DFT results

wurtzite GaN with Mg on 16.7% of the cation sites and Ti on 16.7% of the cation sites, (0001) film at 0% biaxial strain, one quasi-random Ga32Mg8Ti8N48 cell, uniform polarization reversal through the layered hexagonal structure / r2SCAN+rVV10 / average displacement of the anions with respect to the cations 1.235 Å / average dynamical charge per anion along the switching path -3.01 e
Ca and Si co-doped wurtzite AlN (16.7% and 16.7% of cation sites, respectively), (0001) film at -2% biaxial strain, one quasi-random Al32Ca8Si8N48 cell, uniform polarization reversal through the layered hexagonal structure / r2SCAN+rVV10 / average displacement of the anions with respect to the cations 1.256 Å / average dynamical charge per anion along the switching path -2.94 e
polar orthorhombic (Pca21) ZrO2 with Ba on 6.25% of the cation sites and compensating vacancies on 3.12% of the O sites, (111) film at 0% biaxial strain, one quasi-random Zr30Ba2O62 cell, uniform polarization reversal with oxygen crossing the cation planes, through Pbcm / r2SCAN+rVV10 / average displacement of the anions with respect to the cations 0.654 Å / average dynamical charge per anion along the switching path -2.03 e
polar orthorhombic (Pca21) ZrO2, (011) film at -1% biaxial strain, uniform polarization reversal with oxygen crossing the cation planes, through Pbcm / r2SCAN+rVV10 / average displacement of the anions with respect to the cations 0.679 Å / average dynamical charge per anion along the switching path -2.01 e
Hf0.5Zr0.5O2 (polar orthorhombic Pca2₁) doped with Sc on 12.5% of the cation sublattice and charge-balanced by vacancies on 3.12% of O sites, (001) film at +2% biaxial strain, one quasi-random Hf14Zr14Sc4O62 cell, uniform polarization reversal with the polar and spacer layers swapping roles / r2SCAN+rVV10 / average displacement of the anions with respect to the cations 0.441 Å / average dynamical charge per anion along the switching path -1.87 e
cation-codoped polar orthorhombic ZrO2 containing Sr (3.12% of cation sites) and Ta (6.25% of cation sites), stress-free, one quasi-random Zr29Ta2SrO64 cell, uniform polarization reversal with the polar and spacer layers swapping roles / r2SCAN+rVV10 / average displacement of the anions with respect to the cations 0.576 Å / average dynamical charge per anion along the switching path -1.97 e
arsenic-substituted AlN in the wurtzite structure at an anion-site concentration of 2.08%, stress-free, Al48N47As cell, uniform polarization reversal through the layered hexagonal structure / r2SCAN+rVV10 / average displacement of the anions with respect to the cations 1.184 Å / average dynamical charge per anion along the switching path -2.96 e
polar orthorhombic (Pca21) ZrO2 with Y on 6.25% of the cation sites and H on 3.12% of the anion sites, stress-free, one quasi-random Zr30Y2O62H2 cell, uniform polarization reversal with oxygen crossing the cation planes, through Pbcm / r2SCAN+rVV10 / average displacement of the anions with respect to the cations 0.720 Å / average dynamical charge per anion along the switching path -1.94 e
polar orthorhombic (Pca21) ZrO2 with Mg on 6.25% of the cation sites and Nb on 12.5% of the cation sites, stress-free, one quasi-random Zr26Nb4Mg2O64 cell, uniform polarization reversal through the tetragonal structure / r2SCAN+rVV10 / average displacement of the anions with respect to the cations 0.552 Å / average dynamical charge per anion along the switching path -1.98 e
Ca and Zr co-doped wurtzite AlN (16.7% and 16.7% of cation sites, respectively), (0001) film at -3% biaxial strain, one quasi-random Al32Ca8Zr8N48 cell, uniform polarization reversal through the layered hexagonal structure / r2SCAN+rVV10 / average displacement of the anions with respect to the cations 1.292 Å / average dynamical charge per anion along the switching path -2.92 e
wurtzite GaN with Ca on 8.33% of the cation sites and Si on 8.33% of the cation sites, (0001) film at -2% biaxial strain, one quasi-random Ga40Ca4Si4N48 cell, uniform polarization reversal through the layered hexagonal structure / r2SCAN+rVV10 / average displacement of the anions with respect to the cations 1.356 Å / average dynamical charge per anion along the switching path -2.91 e
Li and Si co-doped wurtzite AlN (12.5% and 25% of cation sites, respectively), stress-free, one quasi-random Al30Si12Li6N48 cell, uniform polarization reversal through the layered hexagonal structure / r2SCAN+rVV10 / average displacement of the anions with respect to the cations 1.176 Å / average dynamical charge per anion along the switching path -2.99 e
polar orthorhombic (Pca21) ZrO2 with Zn on 3.12% of the cation sites and compensating vacancies on 1.56% of the O sites, (111) film at +2% biaxial strain, one quasi-random Zr31ZnO63 cell, uniform polarization reversal with oxygen crossing the cation planes, through Pbcm / r2SCAN+rVV10 / average displacement of the anions with respect to the cations 0.772 Å / average dynamical charge per anion along the switching path -2.00 e
polar o-Hf0.75Zr0.25O2 with 3.12% of the cations replaced by Si, stress-free, one quasi-random Hf23Zr8SiO64 cell, uniform polarization reversal with oxygen crossing the cation planes, through Pbcm / r2SCAN+rVV10 / average displacement of the anions with respect to the cations 0.742 Å / average dynamical charge per anion along the switching path -2.04 e
polar orthorhombic (Pca2_1) HfO2, Sr on 3.12% of cation sites, compensating O vacancies on 1.56% of O sites, uncompensated O vacancies on 3.12% of O sites, stress-free, one quasi-random Hf31SrO61 cell, uniform polarization reversal with the polar and spacer layers swapping roles / r2SCAN+rVV10 / average displacement of the anions with respect to the cations 0.523 Å / average dynamical charge per anion along the switching path -2.00 e
Ca and Zr co-doped wurtzite Al0.75Sc0.25N (8.33% and 8.33% of cation sites, respectively), stress-free, one quasi-random Al28Sc12Zr4Ca4N48 cell, uniform polarization reversal through the layered hexagonal structure / r2SCAN+rVV10 / average displacement of the anions with respect to the cations 1.004 Å / average dynamical charge per anion along the switching path -3.05 e
HfO2 (polar orthorhombic Pca2₁) doped with Sc on 6.25% of the cation sublattice and charge-balanced by vacancies on 1.56% of O sites, (001) film at -2% biaxial strain, one quasi-random Hf30Sc2O63 cell, uniform polarization reversal with the polar and spacer layers swapping roles / r2SCAN+rVV10 / average displacement of the anions with respect to the cations 0.566 Å / average dynamical charge per anion along the switching path -2.02 e
Zn and Ti co-doped wurtzite GaN (8.33% and 8.33% of cation sites, respectively), (0001) film at 0% biaxial strain, one quasi-random Ga40Zn4Ti4N48 cell, uniform polarization reversal through the layered hexagonal structure / r2SCAN+rVV10 / average displacement of the anions with respect to the cations 1.258 Å / average dynamical charge per anion along the switching path -2.99 e
Zn and Zr co-doped wurtzite GaN (16.7% and 16.7% of cation sites, respectively), (0001) film at 0% biaxial strain, one quasi-random Ga32Zn8Zr8N48 cell, uniform polarization reversal through the layered hexagonal structure / r2SCAN+rVV10 / average displacement of the anions with respect to the cations 1.224 Å / average dynamical charge per anion along the switching path -2.98 e
Ca and Sn co-doped wurtzite GaN (12.5% and 12.5% of cation sites, respectively), stress-free, one quasi-random Ga36Ca6Sn6N48 cell, uniform polarization reversal through the layered hexagonal structure / r2SCAN+rVV10 / average displacement of the anions with respect to the cations 1.267 Å / average dynamical charge per anion along the switching path -3.00 e
Ca and Ti co-doped wurtzite Al0.67Sc0.33N (8.33% and 8.33% of cation sites, respectively), stress-free, one quasi-random Al24Sc16Ti4Ca4N48 cell, uniform polarization reversal through the layered hexagonal structure / r2SCAN+rVV10 / average displacement of the anions with respect to the cations 0.942 Å / average dynamical charge per anion along the switching path -3.12 e
Hf0.5Zr0.5O2 (polar orthorhombic Pca2₁) doped with Mg on 6.25% of the cation sublattice and charge-balanced by vacancies on 3.12% of O sites, (001) film at +2% biaxial strain, one quasi-random Hf15Zr15Mg2O62 cell, uniform polarization reversal with the polar and spacer layers swapping roles / r2SCAN+rVV10 / average displacement of the anions with respect to the cations 0.468 Å / average dynamical charge per anion along the switching path -1.90 e
Ca and Sn co-doped wurtzite AlN (8.33% and 8.33% of cation sites, respectively), stress-free, one quasi-random Al40Ca4Sn4N48 cell, uniform polarization reversal through the layered hexagonal structure / r2SCAN+rVV10 / average displacement of the anions with respect to the cations 1.190 Å / average dynamical charge per anion along the switching path -2.99 e
Nd-doped wurtzite GaN with Nd on 25% of cation sites, stress-free, one quasi-random Ga36Nd12N48 cell, uniform polarization reversal through the layered hexagonal structure / r2SCAN+rVV10 / average displacement of the anions with respect to the cations 1.251 Å / average dynamical charge per anion along the switching path -2.98 e